| compound | space group | method | remark | result |
|---|---|---|---|---|
| Mo2V2O11 | No. 2 | r²SCAN | - | mass density 3.87 g cm⁻³; E_coh per atom 5.69 eV atom⁻¹ |
| W2BiS4Cl3 | No. 149 | r²SCAN | with spin-orbit coupling | energy relative to competing phases 32 meV atom⁻¹ |
| Zr3Si2As4 | Pnma | RPBE | −0.54 eV on another face | RPBE adsorption energy of H -0.23 eV |
| Al2NiSiO6(0001) surface | No. 146 | r²SCAN+U | may be polar | surface energy γ 2.03 J m⁻² |